Computed values

CoGaTaS5 (Pnma) by r2SCAN+rVV10 => mass density 4.74 g/cm³, formation energy with respect to competing phases 90 meV atom⁻¹, cohesive energy Ec 4.76 eV per atom, electronic DOS g(EF) 0.32 per eV per atom
bismuth cobalt gallium oxide BiCo2GaO5 (#2) by r2SCAN+U+rVV10 => enthalpy of formation -1.47 eV per atom
Cd3KLiLu3Mn2S13Tl3Zn (#156) by r²SCAN => largest site-resolved magnetic moment 4.18 Bohr magnetons, magnetization 0.00 T, E(lowest non-FM order) − E(FM) -95 meV per magnetic atom
arsenic(III) telluride (As2Te3) (#161) by r2SCAN+rVV10 => enthalpy of formation 0.06 eV per atom [experiment: As2Te3 (monoclinic, C2/m): formation enthalpy = -37.7 kJ/mol (298.15 K)]